DFT results

With HSE06 on r2SCAN geometries, we obtain for nitrogen on the silicon site at the undissociated screw dislocation in silicon carbide [F-43m] (Burgers vector 1/2⟨110⟩, line along ⟨110⟩, core structure: glide set, reconstructed with a double period, one defect per 12.3 Å of line) (remark: the same calculation in r2SCAN missed its lab check in Si; the core shifts or is rebuilt, so it depends on the defects' spacing) an Eb to the dislocation (Eb > 0 attractive), EF − E_VBM = 0.49 eV of 2.93 eV and an Eb to the dislocation (Eb > 0 attractive), EF − E_VBM = 2.23 eV of 3.15 eV.